Ba₂Au₃(112̄0) [R3̄m], t_film = 11.9 Å
functional: DFT-HSE06
density of states within about 0.2 eV of the Fermi energy: 0.437 states/eV per atom

Nb3Si2 [P4/mbm], (100) surface, 6.7 Å film
functional: DFT-PBEsol
density of states within about 0.2 eV of the Fermi energy: 1.039 states/eV per atom

Sc5Co4Cu [P4/mmm]
functional: HSE12s
density of states within about 0.2 eV of the Fermi energy: 0.247 states/eV per atom

corundum-type Ti₂O₃(112̄0) [R3̄c], t_film = 7.6 Å
functional: DFT-PBEsol
density of states within about 0.2 eV of the Fermi energy: 0.428 states/eV per atom

half-Heusler ZrNiBi(110), t_film = 8.8 Å
functional: DFT-r2SCAN
density of states within about 0.2 eV of the Fermi energy: 0.482 states/eV per atom

Cu₅Zn₂Al, (100) thin film, t_film ≈ 7 Å, surface ∥ parent {110}_tet, Ga replacing the outermost Al
functional: DFT-HSE06
remark: doubtful
density of states within about 0.2 eV of the Fermi energy: 0.292 states/eV per atom

Ir2InGa [P4/mmm], (110) surface, 6.3 Å film
functional: DFT-PBEsol
density of states within about 0.2 eV of the Fermi energy: 0.779 states/eV per atom

BaZnAlSi₂(100) [I4̄m2], t_film = 6.7 Å
functional: HSEsol
density of states within about 0.2 eV of the Fermi energy: 0.434 states/eV per atom

WFePt2 [I4/mmm]
functional: DFT (LDA)
density of states within about 0.2 eV of the Fermi energy: 0.899 states/eV per atom
Fermi velocity averaged over the Fermi surface: 3.126 10⁵ m/s
spin polarisation in the vicinity of the Fermi level: -28.42 %
largest local magnetic moment (spin contribution): 1.924 μ_B

Pd₃Sb₂(010) [Ibam], t_film = 21.7 Å
functional: DFT (LDA)
density of states within about 0.2 eV of the Fermi energy: 0.410 states/eV per atom

ordered Mg₀.₈Zn₀.₂Rh(110) [P4/mmm], t_film = 8.7 Å
functional: DFT-PBEsol
density of states within about 0.2 eV of the Fermi energy: 0.973 states/eV per atom

Pd₈Al₂Sb(100) [C2/m], t_film = 6.6 Å
functional: optB88-vdW
density of states within about 0.2 eV of the Fermi energy: 0.502 states/eV per atom

Ti3AuAl2 [Cmmm], (010) surface, 17.6 Å film
functional: BLYP
density of states within about 0.2 eV of the Fermi energy: 1.186 states/eV per atom

SrAg₂Zn [R3m]
functional: DFT (LDA)
density of states within about 0.2 eV of the Fermi energy: 0.404 states/eV per atom
Fermi velocity averaged over the Fermi surface: 7.920 10⁵ m/s
shear modulus (VRH average): 21.10 GPa
Hill-averaged Young's modulus: 56.16 GPa
elastic constant C11: 113.1 GPa
elastic constant C12: 57.79 GPa

Co₅NiAl₆(100) [P2/m], t_film = 18.0 Å
functional: DFT-PBEsol
density of states within about 0.2 eV of the Fermi energy: 0.548 states/eV per atom

Sr₂Pd₂Ag(100) [P4/mbm], t_film = 18.5 Å
functional: DFT (LDA)
density of states within about 0.2 eV of the Fermi energy: 0.457 states/eV per atom

TiMn₂Ga₃, (100) thin film, t_film ≈ 8 Å, surface ∥ parent {110}_tet, Al replacing the outermost Ga
functional: DFT-PBEsol
density of states within about 0.2 eV of the Fermi energy: 0.633 states/eV per atom
spin polarisation in the vicinity of the Fermi level: -5.67 %
largest local magnetic moment (spin contribution): 2.702 μ_B

Sc₂PdZn₆ [C2/m]
functional: BLYP
density of states within about 0.2 eV of the Fermi energy: 0.569 states/eV per atom

Nb4Ru5Zn [P4/mmm]
functional: DFT-HSE06
density of states within about 0.2 eV of the Fermi energy: 0.630 states/eV per atom

TiPdCuIn(110) [F4̄3m], t_film = 4.4 Å
functional: TASK
density of states within about 0.2 eV of the Fermi energy: 0.740 states/eV per atom

Rh₂ZnSn₄(101̄1) [R3̄m], t_film = 3.7 Å
functional: r²SCAN+D3(BJ)-ATM
density of states within about 0.2 eV of the Fermi energy: 0.624 states/eV per atom

Ti₂Mo₂N₃(100) [I4/mmm], t_film = 8.4 Å
functional: DFT-r2SCAN
density of states within about 0.2 eV of the Fermi energy: 0.453 states/eV per atom

Pd₆SnSb₂(101̄0) [P6̄2m], t_film = 6.4 Å
functional: WC
density of states within about 0.2 eV of the Fermi energy: 0.525 states/eV per atom

Hf3O [P6322], (11-20) surface, 5.5 Å film
functional: r²SCAN+D3(BJ)
density of states within about 0.2 eV of the Fermi energy: 0.843 states/eV per atom